{"formula": "PbPtF6", "sg": "R-3m", "xc": "HSE06@PBE", "computed min. direct gap [eV]": 4.107}
{"formula": "Cd₂Cl₆Zn", "sg": "C2/m", "xc": "PBE+D3(BJ)", "computed min. direct gap [eV]": 3.710}
{"formula": "AlBN2", "sg": "R3m", "case": "+1% biaxial strain in the (0001) plane", "xc": "LDA", "computed min. direct gap [eV]": 3.913}
{"formula": "AlN₂Y", "sg": "P4/mmm", "xc": "GW (G0W0@PBE)", "computed min. direct gap [eV]": 1.218}